DFT-r2SCAN run on Nb2WZn (space group P4/mmm) finished: ρλ along the worst axis = 23.4 ×10⁻¹⁶ Ω m²
DFT-r2SCAN run on Zr8Ni21 (space group P-1) finished: ρλ along the worst axis = 32.5 ×10⁻¹⁶ Ω m²
DFT-r2SCAN run on NbCoRu (space group C2/m) finished: ρλ along the worst axis = 17.9 ×10⁻¹⁶ Ω m²
DFT-r2SCAN run on Hf4NiGe (space group I422) finished: ρλ along the worst axis = 16.1 ×10⁻¹⁶ Ω m²
DFT-r2SCAN run on RuBe2 (space group P63/mmc) finished: ρλ along the worst axis = 10.6 ×10⁻¹⁶ Ω m², charge-current spin polarization Pj = -5 %
DFT-r2SCAN run on Y3Pt7Au2 (space group R-3m) finished: ρλ along the worst axis = 21.2 ×10⁻¹⁶ Ω m²
DFT-r2SCAN run on Rh4Sn3P (space group Pm) finished: ρλ along the worst axis = 42.6 ×10⁻¹⁶ Ω m²
DFT-r2SCAN run on Zr2CuGe4 (space group Cmcm) finished: ρλ along the worst axis = 48.9 ×10⁻¹⁶ Ω m²